Simulation summary

Within vdW-DF3-opt2, CuGeP2 (I-42d) is found to have a ΔHf of 0.0 eV atom⁻¹.
Within HSE06, Ti2VBi (P4/mmm) is found to have a ΔHf of -0.1 eV atom⁻¹.
Na2Ag2Br3I (P4/mmm) was studied in SG4, where its ΔHf equals -0.9 eV atom⁻¹.
Y2SiSe (P4/mmm) was studied in PET-OMat-S (machine-learned potential), where its ΔHf equals -1.3 eV atom⁻¹.
In₂Al₅Sb₇ (R3m) was studied in PET-MAD-S 1.6 (machine-learned potential), where its ΔHf equals -0.2 eV atom⁻¹.
Hf₂GaAs₃ (P-4m2) was studied in BEEF-vdW, where its ΔHf equals -0.7 eV atom⁻¹.
Sn2GePb5 (P3m1) was studied in r2SCAN, where its ΔHf equals 0.2 eV atom⁻¹.
Sr₃FeNb₂O₉ (P-3m1) was studied in MS0 (remark: doubtful: it includes the strain energy of another functional's geometry), where its ΔHf equals -2.9 eV atom⁻¹.
Within PET-MAD-S 1.6 (machine-learned potential), Zn₃Al₃Sb₂AsSe₃ (Cm) is found to have a ΔHf of -0.6 eV atom⁻¹.
Ti₂Ru₃RhAl₂ (I-4m2) was studied in PBEsol, where its ΔHf equals -0.8 eV atom⁻¹.
As measured, CaB2O4 (Pbcn) has a formation enthalpy of -2077 kJ/mol (298 K). CaB₂O₄ (Cccm) was studied in r2SCAN+D3(BJ), where its ΔHf equals -2.9 eV atom⁻¹.
ZrNbMoPd (F-43m) was studied in r2SCAN, where its ΔHf equals -0.2 eV atom⁻¹.